Calculated properties

formula, space group, theory, energy spacing of the two uppermost valence bands [eV]
BaInF5, P212121, DFT (r2SCAN), 0.00
PbSn(PO4)2, No. 14, DFT (r2SCAN), 0.00
NaSr3BiO6, No. 167, DFT (r2SCAN), 0.00
TlBi3O4Br2, No. 38, DFT (r2SCAN), 0.71